Simulation summary

ScPt₂Be₃ (P6/mmm, no. 191); LDA; dimensionless spin-fluctuation-mediated repulsion μₛ: 0.15